Q: What does r²SCAN+U+rVV10 give for Co(SO4)2 [C2/m, #12]?
A: The avg. spin mag. moment per Co (own + induced) is 1 μB.

Q: What does DFT (r2SCAN) give for intermetallic MgHf [P4/nmm, #129]?
A: The Hf 5d partial density of states at the Fermi level per eV per Hf atom is 0.50.

Task: estimate the r²SCAN + SOC result for MgMnSe2 [R-3m].
Answer: magneto-crystalline anisotropy energy density K_MCA 0.024 MJ/m³ and magnetocrystalline anisotropy energy 0.012 meV per magnetic atom

Task: estimate the r²SCAN + SOC result for KCe2PaO6(O2) [P2/m, #10].
Answer: SOC-induced valence-band spin splitting 0.00 meV, VB spin-splitting coefficient α 0.00 eV Å, CB spin splitting 0.00 meV and spin-splitting parameter α of the conduction band 0.00 eV Å